Relaxed structures from a DFT study of SiH3Cl adsorbed on Ni/Si-terminated NiSi(111) precovered with 2.6 PF3 per nm²

They can include metastable forms and reference structures, such as a clean host or a free molecule. Learned potentials proposed many of the starting structures, and made any amorphous part.

A slab (ClF9H3Ni42P3Si49), relaxed in rev-vdW-DF2 with the first 51 atoms held:
107
Lattice="12.2077 0 0 -3.6401 9.4845 0 0 0 27.5" pbc="T T F"
Si 10.925 0.632 6
Si 5.643 3.794 6
Si 0.36 6.955 6
Ni 10.224 2.833 6.214
Ni 4.942 5.995 6.214
Ni -0.341 9.156 6.214
Si 5.426 0.475 6.349
Si 0.144 3.637 6.349
Si 7.069 6.798 6.349
Si 1.746 1.488 6.425
Si 8.671 4.65 6.425
Si 3.389 7.811 6.425
Ni 3.874 2.291 6.56
Ni -1.409 5.453 6.56
Ni 5.516 8.614 6.56
Si 8.455 1.331 6.774
Si 3.172 4.492 6.774
Si -2.11 7.654 6.774
Ni 6.365 2.25 7.511
Ni 1.083 5.412 7.511
Ni 8.008 8.573 7.511
Ni -0.119 1.743 7.78
Ni 6.806 4.905 7.78
Ni 1.523 8.066 7.78
Si 9.998 2.662 8.517
Si 4.716 5.824 8.517
Si -0.567 8.985 8.517
Ni 2.372 1.702 8.731
Ni 9.297 4.863 8.731
Ni 4.015 8.025 8.731
Si 6.102 0.357 8.942
Si 4.499 2.505 8.866
Si 0.82 3.518 8.942
Si -0.783 5.667 8.866
Si 7.745 6.68 8.942
Si 6.142 8.828 8.866
Ni 8.229 1.16 9.077
Ni 2.947 4.321 9.077
Ni -2.336 7.483 9.077
Si 0.603 0.2 9.291
Si 7.528 3.361 9.291
Si 2.246 6.522 9.291
Ni 10.721 1.119 10.028
Ni 5.438 4.28 10.028
Ni 0.156 7.441 10.028
Ni 4.236 0.612 10.296
Ni -1.046 3.773 10.296
Ni 5.879 6.934 10.296
Si 2.147 1.531 11.033
Si 9.072 4.692 11.033
Si 3.789 7.854 11.033
Ni 6.714 0.562 11.233
Ni 1.44 3.721 11.229
Ni 8.367 6.882 11.201
Si 8.862 1.369 11.391
Si 5.16 2.387 11.43
Si 3.586 4.541 11.403
Si -0.111 5.54 11.436
Si -1.699 7.689 11.386
Si 6.809 8.699 11.436
Ni 7.307 3.163 11.557
Ni 2.03 6.325 11.566
Ni -3.256 9.482 11.563
Si -0.314 2.219 11.864
Si 6.606 5.383 11.86
Si 1.319 8.539 11.861
Ni 9.8 3.154 12.567
Ni 4.512 6.327 12.583
Ni -0.783 9.475 12.576
Ni 3.273 2.662 12.808
Ni -2.01 5.796 12.791
Ni 4.914 8.959 12.798
Si 6.564 0.33 13.617
Ni 5.739 2.553 13.634
Si 1.277 3.504 13.617
Ni 0.447 5.718 13.646
Si 8.204 6.692 13.558
Ni 7.358 8.873 13.645
Si 0.918 0.061 13.901
Si 7.861 3.214 13.879
Si 2.574 6.409 13.915
Si 9.45 1.249 13.963
Si 4.2 4.421 14.008
Si -1.135 7.559 13.966
Si 4.167 1.069 14.173
Ni -0.537 1.936 14.219
Si -1.119 4.222 14.218
Ni 6.436 5.106 14.213
Si 5.783 7.387 14.249
Ni 1.082 8.271 14.212
P -0.572 1.741 16.322
P 6.858 5.167 16.284
P 0.914 8.368 16.309
H 1.52 4.338 16.494
F 8.173 5.936 16.718
F 11.082 0.394 16.931
F -0.329 9.056 17.004
F 0.789 1.774 17.13
F 7.142 3.817 17.051
F 0.855 7.014 17.133
F 2.052 9.077 17.145
F 10.82 2.74 17.241
Cl 3.913 2.916 17.317
F 5.888 5.817 17.349
H 3.286 5.737 17.442
Si 2.54 4.46 17.567
H 1.927 4.316 18.913

A slab (ClF9H3Ni42P3Si49), relaxed in rev-vdW-DF2 with the first 51 atoms held:
107
Lattice="12.2077 0 0 -3.6401 9.4845 0 0 0 27.5" pbc="T T F"
Si 10.925 0.632 6
Si 5.643 3.794 6
Si 0.36 6.955 6
Ni 10.224 2.833 6.214
Ni 4.942 5.995 6.214
Ni -0.341 9.156 6.214
Si 5.426 0.475 6.349
Si 0.144 3.637 6.349
Si 7.069 6.798 6.349
Si 1.746 1.488 6.425
Si 8.671 4.65 6.425
Si 3.389 7.811 6.425
Ni 3.874 2.291 6.56
Ni -1.409 5.453 6.56
Ni 5.516 8.614 6.56
Si 8.455 1.331 6.774
Si 3.172 4.492 6.774
Si -2.11 7.654 6.774
Ni 6.365 2.25 7.511
Ni 1.083 5.412 7.511
Ni 8.008 8.573 7.511
Ni -0.119 1.743 7.78
Ni 6.806 4.905 7.78
Ni 1.523 8.066 7.78
Si 9.998 2.662 8.517
Si 4.716 5.824 8.517
Si -0.567 8.985 8.517
Ni 2.372 1.702 8.731
Ni 9.297 4.863 8.731
Ni 4.015 8.025 8.731
Si 6.102 0.357 8.942
Si 4.499 2.505 8.866
Si 0.82 3.518 8.942
Si -0.783 5.667 8.866
Si 7.745 6.68 8.942
Si 6.142 8.828 8.866
Ni 8.229 1.16 9.077
Ni 2.947 4.321 9.077
Ni -2.336 7.483 9.077
Si 0.603 0.2 9.291
Si 7.528 3.361 9.291
Si 2.246 6.522 9.291
Ni 10.721 1.119 10.028
Ni 5.438 4.28 10.028
Ni 0.156 7.441 10.028
Ni 4.236 0.612 10.296
Ni -1.046 3.773 10.296
Ni 5.879 6.934 10.296
Si 2.147 1.531 11.033
Si 9.072 4.692 11.033
Si 3.789 7.854 11.033
Ni 6.719 0.559 11.231
Ni 1.442 3.721 11.204
Ni 8.357 6.886 11.227
Si 8.864 1.373 11.399
Si 5.164 2.378 11.438
Si 3.584 4.534 11.392
Si -0.111 5.537 11.438
Si -1.703 7.695 11.383
Si 6.804 8.712 11.435
Ni 0.383 0.001 11.567
Ni 7.306 3.163 11.563
Ni 2.026 6.323 11.562
Si -0.315 2.223 11.863
Si 6.604 5.38 11.857
Si 1.323 8.543 11.861
Ni 9.798 3.162 12.575
Ni 4.493 6.319 12.586
Ni -0.77 9.479 12.573
Ni 3.267 2.644 12.788
Ni -2.007 5.793 12.787
Ni 4.912 8.978 12.813
Si 6.543 0.34 13.619
Ni 5.715 2.546 13.647
Si 1.281 3.537 13.569
Si 8.224 6.659 13.609
Ni 0.434 5.725 13.658
Ni 7.377 8.876 13.652
Si 0.938 0.061 13.897
Si 7.85 3.197 13.888
Si 2.557 6.415 13.908
Si -1.119 7.566 13.946
Si 9.482 1.253 13.994
Si 4.152 4.403 13.984
Ni -0.501 1.952 14.218
Si -1.135 4.229 14.232
Ni 6.392 5.09 14.208
Si 5.83 7.358 14.153
Ni 1.09 8.276 14.205
Si 4.118 1.09 14.256
H 4.371 7.974 16.234
P -0.134 1.991 16.299
P 6.469 4.973 16.302
P 0.943 8.336 16.31
F 1.308 2.457 16.759
F 6.53 3.551 16.98
F -0.425 8.686 17.025
F -0.195 0.64 17.112
F 7.683 5.636 17.068
F 1.255 7.007 17.11
F 5.304 5.557 17.218
F 1.867 9.305 17.154
F -0.958 2.889 17.305
Cl 8.514 1.096 17.372
Si 4.986 8.516 17.49
H 6.422 8.148 17.56
H 4.231 8.059 18.684

A slab (ClF9H3Ni42P3Si49), relaxed in rev-vdW-DF2 with the first 51 atoms held:
107
Lattice="12.2077 0 0 -3.6401 9.4845 0 0 0 27.5" pbc="T T F"
Si 10.925 0.632 6
Si 5.643 3.794 6
Si 0.36 6.955 6
Ni 10.224 2.833 6.214
Ni 4.942 5.995 6.214
Ni -0.341 9.156 6.214
Si 5.426 0.475 6.349
Si 0.144 3.637 6.349
Si 7.069 6.798 6.349
Si 1.746 1.488 6.425
Si 8.671 4.65 6.425
Si 3.389 7.811 6.425
Ni 3.874 2.291 6.56
Ni -1.409 5.453 6.56
Ni 5.516 8.614 6.56
Si 8.455 1.331 6.774
Si 3.172 4.492 6.774
Si -2.11 7.654 6.774
Ni 6.365 2.25 7.511
Ni 1.083 5.412 7.511
Ni 8.008 8.573 7.511
Ni -0.119 1.743 7.78
Ni 6.806 4.905 7.78
Ni 1.523 8.066 7.78
Si 9.998 2.662 8.517
Si 4.716 5.824 8.517
Si -0.567 8.985 8.517
Ni 2.372 1.702 8.731
Ni 9.297 4.863 8.731
Ni 4.015 8.025 8.731
Si 6.102 0.357 8.942
Si 4.499 2.505 8.866
Si 0.82 3.518 8.942
Si -0.783 5.667 8.866
Si 7.745 6.68 8.942
Si 6.142 8.828 8.866
Ni 8.229 1.16 9.077
Ni 2.947 4.321 9.077
Ni -2.336 7.483 9.077
Si 0.603 0.2 9.291
Si 7.528 3.361 9.291
Si 2.246 6.522 9.291
Ni 10.721 1.119 10.028
Ni 5.438 4.28 10.028
Ni 0.156 7.441 10.028
Ni 4.236 0.612 10.296
Ni -1.046 3.773 10.296
Ni 5.879 6.934 10.296
Si 2.147 1.531 11.033
Si 9.072 4.692 11.033
Si 3.789 7.854 11.033
Ni 6.732 0.568 11.198
Ni 8.37 6.886 11.213
Ni 1.409 3.732 11.287
Si 8.873 1.378 11.398
Si 5.176 2.378 11.439
Si 3.575 4.516 11.394
Si -0.125 5.566 11.381
Si -1.703 7.715 11.402
Si 6.826 8.698 11.443
Ni 0.387 0.006 11.565
Ni 7.311 3.177 11.565
Ni 2.028 6.327 11.558
Si -0.337 2.212 11.856
Si 6.629 5.393 11.864
Si 1.351 8.563 11.867
Ni 9.775 3.158 12.591
Ni 4.537 6.308 12.555
Ni -0.799 9.459 12.632
Ni 3.28 2.608 12.805
Ni -1.994 5.835 12.774
Ni 4.929 8.951 12.779
Si 6.607 0.386 13.566
Ni 0.505 5.645 13.58
Si 8.215 6.689 13.589
Ni 5.729 2.556 13.658
Si 1.281 3.441 13.657
Ni 7.396 8.921 13.652
Si 0.935 0.373 13.89
Si 7.851 3.263 13.91
Si 2.614 6.294 13.862
Si 9.387 1.241 13.995
Si 4.204 4.385 13.956
Si -0.9 7.469 13.952
Si 4.19 1.027 14.226
Ni -0.619 2.022 14.238
Si -1.181 4.295 14.181
Ni 6.403 5.117 14.21
Si 5.824 7.397 14.198
Ni 1.277 8.242 14.217
H -0.353 1.487 15.689
H -1.683 4.501 15.735
P -2.194 8.338 15.762
Si -1.096 2.921 16.238
P 6.387 5.096 16.317
P 1.753 8.196 16.284
F -2.068 6.966 16.63
F 8.653 8.702 16.56
F 3.258 7.864 16.654
F -1.2 9.204 16.669
H 9.903 2.596 17.039
F 6.591 3.705 17.039
F 5.112 5.561 17.126
F 7.467 5.918 17.117
F 1.062 7.145 17.232
F 1.62 9.474 17.198
Cl 0.391 3.634 17.466

A slab (ClF9H3Ni42P3Si49), relaxed in rev-vdW-DF2 with the first 51 atoms held:
107
Lattice="12.2077 0 0 -3.6401 9.4845 0 0 0 27.5" pbc="T T F"
Si 10.925 0.632 6
Si 5.643 3.794 6
Si 0.36 6.955 6
Ni 10.224 2.833 6.214
Ni 4.942 5.995 6.214
Ni -0.341 9.156 6.214
Si 5.426 0.475 6.349
Si 0.144 3.637 6.349
Si 7.069 6.798 6.349
Si 1.746 1.488 6.425
Si 8.671 4.65 6.425
Si 3.389 7.811 6.425
Ni 3.874 2.291 6.56
Ni -1.409 5.453 6.56
Ni 5.516 8.614 6.56
Si 8.455 1.331 6.774
Si 3.172 4.492 6.774
Si -2.11 7.654 6.774
Ni 6.365 2.25 7.511
Ni 1.083 5.412 7.511
Ni 8.008 8.573 7.511
Ni -0.119 1.743 7.78
Ni 6.806 4.905 7.78
Ni 1.523 8.066 7.78
Si 9.998 2.662 8.517
Si 4.716 5.824 8.517
Si -0.567 8.985 8.517
Ni 2.372 1.702 8.731
Ni 9.297 4.863 8.731
Ni 4.015 8.025 8.731
Si 6.102 0.357 8.942
Si 4.499 2.505 8.866
Si 0.82 3.518 8.942
Si -0.783 5.667 8.866
Si 7.745 6.68 8.942
Si 6.142 8.828 8.866
Ni 8.229 1.16 9.077
Ni 2.947 4.321 9.077
Ni -2.336 7.483 9.077
Si 0.603 0.2 9.291
Si 7.528 3.361 9.291
Si 2.246 6.522 9.291
Ni 10.721 1.119 10.028
Ni 5.438 4.28 10.028
Ni 0.156 7.441 10.028
Ni 4.236 0.612 10.296
Ni -1.046 3.773 10.296
Ni 5.879 6.934 10.296
Si 2.147 1.531 11.033
Si 9.072 4.692 11.033
Si 3.789 7.854 11.033
Ni 6.717 0.564 11.225
Ni 1.436 3.722 11.223
Ni 8.361 6.881 11.211
Si 8.864 1.376 11.386
Si 5.162 2.387 11.431
Si 3.581 4.54 11.394
Si -0.119 5.537 11.45
Si -1.703 7.693 11.389
Si 6.812 8.698 11.447
Ni 0.382 0 11.563
Ni 7.31 3.164 11.564
Ni 2.025 6.324 11.568
Si -0.32 2.221 11.86
Si 6.601 5.383 11.859
Si 1.321 8.542 11.858
Ni 9.796 3.162 12.576
Ni 4.509 6.325 12.587
Ni -0.786 9.479 12.576
Ni 3.265 2.656 12.801
Ni -2.025 5.812 12.792
Ni 4.913 8.965 12.788
Si 6.572 0.345 13.603
Ni 5.737 2.556 13.637
Si 1.256 3.519 13.607
Si 8.182 6.689 13.582
Ni 0.426 5.721 13.665
Ni 7.353 8.89 13.667
Si 0.912 0.083 13.903
Si 7.862 3.243 13.904
Si 2.561 6.388 13.906
Si 9.453 1.252 13.954
Si 4.174 4.411 13.98
Si -1.13 7.571 13.976
Si 4.17 1.057 14.165
Ni -0.537 1.963 14.203
Ni 6.393 5.113 14.199
Ni 1.101 8.271 14.207
Si -1.182 4.264 14.273
Si 5.764 7.414 14.269
P -0.581 2.057 16.313
P 6.517 5.187 16.303
P 1.144 8.3 16.312
Cl 3.534 2.698 17.026
F 7.646 6.08 16.959
F 2.223 9.189 17.049
F -0.082 0.795 17.125
F 10.26 2.267 17.084
F 0.261 3.149 17.093
F 6.821 3.852 17.091
F 1.428 6.943 17.072
F 5.309 5.681 17.204
F -0.119 8.739 17.155
H 2.389 4.858 18.602
Si 3.044 3.552 18.865
H 2.127 2.617 19.566
H 4.309 3.725 19.623

A slab (ClF9H3Ni42P3Si49), relaxed in rev-vdW-DF2 with the first 51 atoms held:
107
Lattice="12.2077 0 0 -3.6401 9.4845 0 0 0 27.5" pbc="T T F"
Si 10.925 0.632 6
Si 5.643 3.794 6
Si 0.36 6.955 6
Ni 10.224 2.833 6.214
Ni 4.942 5.995 6.214
Ni -0.341 9.156 6.214
Si 5.426 0.475 6.349
Si 0.144 3.637 6.349
Si 7.069 6.798 6.349
Si 1.746 1.488 6.425
Si 8.671 4.65 6.425
Si 3.389 7.811 6.425
Ni 3.874 2.291 6.56
Ni -1.409 5.453 6.56
Ni 5.516 8.614 6.56
Si 8.455 1.331 6.774
Si 3.172 4.492 6.774
Si -2.11 7.654 6.774
Ni 6.365 2.25 7.511
Ni 1.083 5.412 7.511
Ni 8.008 8.573 7.511
Ni -0.119 1.743 7.78
Ni 6.806 4.905 7.78
Ni 1.523 8.066 7.78
Si 9.998 2.662 8.517
Si 4.716 5.824 8.517
Si -0.567 8.985 8.517
Ni 2.372 1.702 8.731
Ni 9.297 4.863 8.731
Ni 4.015 8.025 8.731
Si 6.102 0.357 8.942
Si 4.499 2.505 8.866
Si 0.82 3.518 8.942
Si -0.783 5.667 8.866
Si 7.745 6.68 8.942
Si 6.142 8.828 8.866
Ni 8.229 1.16 9.077
Ni 2.947 4.321 9.077
Ni -2.336 7.483 9.077
Si 0.603 0.2 9.291
Si 7.528 3.361 9.291
Si 2.246 6.522 9.291
Ni 10.721 1.119 10.028
Ni 5.438 4.28 10.028
Ni 0.156 7.441 10.028
Ni 4.236 0.612 10.296
Ni -1.046 3.773 10.296
Ni 5.879 6.934 10.296
Si 2.147 1.531 11.033
Si 9.072 4.692 11.033
Si 3.789 7.854 11.033
Ni 6.716 0.544 11.239
Ni 1.422 3.732 11.256
Ni 8.333 6.896 11.287
Si 8.855 1.371 11.408
Si 3.583 4.482 11.42
Si -0.123 5.543 11.411
Si -1.721 7.661 11.389
Si 6.783 8.726 11.418
Si 5.189 2.35 11.589
Ni 7.303 3.159 11.607
Ni 2.022 6.316 11.56
Ni -3.266 9.474 11.566
Si -0.3 2.21 11.796
Si 6.607 5.369 11.757
Si 1.318 8.534 11.85
Ni 4.469 6.297 12.529
Ni -0.791 9.438 12.55
Ni 9.805 3.15 12.568
Ni -1.998 5.753 12.795
Ni 4.92 8.974 12.843
Ni 3.285 2.63 12.884
Si 6.542 0.281 13.605
Ni 0.435 5.62 13.597
Ni 7.395 8.787 13.611
Si 1.224 3.426 13.658
Si 8.201 6.54 13.674
Si 0.927 0.059 13.899
Si 7.948 3.363 13.91
Si 2.543 6.351 13.891
Si -1.133 7.502 13.937
Si 9.501 1.262 13.998
Si 4.156 4.458 14.033
Ni 6.391 5.043 13.953
Ni -0.524 1.864 14.069
Si 5.826 7.262 14.094
Si 4.086 0.963 14.194
Ni 5.715 2.546 14.155
Ni 1.079 8.206 14.205
Si -1.171 4.131 14.326
H -1.644 4.38 15.733
Si -0.408 1.756 16.336
P 5.928 2.61 16.267
P 0.9 8.066 16.293
P 5.428 7.438 16.367
H 12.038 0.373 16.867
F 7.034 1.702 16.934
F 0.858 6.632 16.943
Cl 1.269 2.856 17.021
F 6.324 3.967 16.982
F 5.133 8.842 16.992
H 10.647 2.314 17.117
F 4.338 6.576 17.088
F -0.328 8.69 17.064
F 4.725 2.231 17.222
F 6.692 7.037 17.191
F 2.051 8.676 17.191

A slab (ClF9H3Ni42P3Si49), relaxed in rev-vdW-DF2 with the first 51 atoms held:
107
Lattice="12.2077 0 0 -3.6401 9.4845 0 0 0 27.5" pbc="T T F"
Si 10.925 0.632 6
Si 5.643 3.794 6
Si 0.36 6.955 6
Ni 10.224 2.833 6.214
Ni 4.942 5.995 6.214
Ni -0.341 9.156 6.214
Si 5.426 0.475 6.349
Si 0.144 3.637 6.349
Si 7.069 6.798 6.349
Si 1.746 1.488 6.425
Si 8.671 4.65 6.425
Si 3.389 7.811 6.425
Ni 3.874 2.291 6.56
Ni -1.409 5.453 6.56
Ni 5.516 8.614 6.56
Si 8.455 1.331 6.774
Si 3.172 4.492 6.774
Si -2.11 7.654 6.774
Ni 6.365 2.25 7.511
Ni 1.083 5.412 7.511
Ni 8.008 8.573 7.511
Ni -0.119 1.743 7.78
Ni 6.806 4.905 7.78
Ni 1.523 8.066 7.78
Si 9.998 2.662 8.517
Si 4.716 5.824 8.517
Si -0.567 8.985 8.517
Ni 2.372 1.702 8.731
Ni 9.297 4.863 8.731
Ni 4.015 8.025 8.731
Si 6.102 0.357 8.942
Si 4.499 2.505 8.866
Si 0.82 3.518 8.942
Si -0.783 5.667 8.866
Si 7.745 6.68 8.942
Si 6.142 8.828 8.866
Ni 8.229 1.16 9.077
Ni 2.947 4.321 9.077
Ni -2.336 7.483 9.077
Si 0.603 0.2 9.291
Si 7.528 3.361 9.291
Si 2.246 6.522 9.291
Ni 10.721 1.119 10.028
Ni 5.438 4.28 10.028
Ni 0.156 7.441 10.028
Ni 4.236 0.612 10.296
Ni -1.046 3.773 10.296
Ni 5.879 6.934 10.296
Si 2.147 1.531 11.033
Si 9.072 4.692 11.033
Si 3.789 7.854 11.033
Ni 6.721 0.554 11.232
Ni 1.44 3.717 11.229
Ni 8.34 6.906 11.281
Si 8.861 1.369 11.408
Si 3.586 4.511 11.412
Si -0.109 5.533 11.436
Si -1.709 7.681 11.387
Si 6.793 8.723 11.412
Si 5.174 2.375 11.466
Ni 7.313 3.161 11.588
Ni 2.028 6.323 11.567
Ni -3.261 9.483 11.562
Si 6.615 5.367 11.772
Si -0.32 2.222 11.855
Si 1.331 8.542 11.861
Ni 4.478 6.298 12.542
Ni 9.796 3.148 12.591
Ni -0.77 9.462 12.562
Ni 3.279 2.641 12.82
Ni -1.997 5.779 12.8
Ni 4.926 8.949 12.821
Si 6.573 0.329 13.611
Si 1.284 3.485 13.608
Ni 0.453 5.686 13.649
Ni 7.391 8.798 13.617
Ni 5.745 2.547 13.699
Si 8.202 6.548 13.675
Si 0.931 0.025 13.882
Si 2.585 6.357 13.911
Si -1.092 7.541 13.946
Si 9.474 1.222 13.967
Si 7.878 3.238 13.973
Ni 6.418 5.02 13.978
Si 4.218 4.409 14.061
Si 5.839 7.248 14.105
Si 4.17 1.038 14.19
Ni -0.513 1.896 14.191
Si -1.119 4.201 14.242
Ni 1.116 8.234 14.206
P -0.446 1.919 16.294
P 1.047 8.262 16.306
P 5.427 7.525 16.366
F 5.181 8.961 16.946
F 11.921 0.532 17.042
F 0.735 2.684 17.014
F 4.3 6.735 17.119
F 1.158 6.887 17.077
F -0.209 8.828 17.089
F 2.164 9.045 17.109
F 10.576 2.48 17.181
F 6.667 7.101 17.219
Cl 7.261 2.364 18.576
H 9.246 1.469 20.498
Si 8.066 2.374 20.484
H 8.471 3.766 20.812
H 7.028 1.894 21.434
